DFT results

orthorhombic Ge3Pb5O8 [Imm2] by DFT-PBE (remark: doubtful: it includes the strain energy of another functional's geometry) => formation energy per atom -1.08 eV/atom
rhombohedral ordered In0.5Ga0.5As0.5Sb0.5 [R3m] by DFT-PBE => formation energy per atom -0.21 eV/atom
hexagonal PtNiSi [P63/mmc] by DFT-PBE => formation energy per atom -0.45 eV/atom
Ag5PdSn2 [Pmm2] by PET-OMat-S (machine-learned potential) => formation energy per atom -0.11 eV/atom
rhombohedral GeNb2O6 [R3] by MACE-MPA-0 (machine-learned potential) => formation energy per atom -2.39 eV/atom
rhombohedral SrSnF4 [R-3m] by MS2 (remark: doubtful: it includes the strain energy of another functional's geometry) => formation energy per atom -3.06 eV/atom
monoclinic Al6Sb5As [Pm] by PET-OMAD-S (machine-learned potential) => formation energy per atom -0.16 eV/atom
cubic Ba2BiTaO6 [Fm-3m] by DFT (LDA) => formation energy per atom -2.85 eV/atom
hexagonal Sc5Ru3 [P63/mcm] by optB88-vdW (remark: doubtful: it includes the strain energy of another functional's geometry) => formation energy per atom -0.51 eV/atom
monoclinic ordered SnCdS0.5Se1.5 [Pm] by DFT (LDA) (remark: doubtful: it includes the strain energy of another functional's geometry) => formation energy per atom -0.43 eV/atom
rhombohedral ordered Ge0.5Si0.5C [R3m] by BLYP => formation energy per atom 0.08 eV/atom
hexagonal PtCu [P-6m2] by DFT-PBEsol => formation energy per atom -0.13 eV/atom
orthorhombic ordered Mg0.625Cd0.375S [P222] by DFT-PBE (remark: doubtful: it includes the strain energy of another functional's geometry) => formation energy per atom -1.14 eV/atom
rhombohedral CuGaHfTiO6 [R3] by DFT-PBE => formation energy per atom -2.36 eV/atom
tetragonal WReO6 [P4/mmm] by DFT (r2SCAN) (remark: doubtful: it includes the strain energy of another functional's geometry) => formation energy per atom -1.97 eV/atom
rhombohedral C3Si [R3m] by PET-MAD-S 1.6 (machine-learned potential) => formation energy per atom 0.39 eV/atom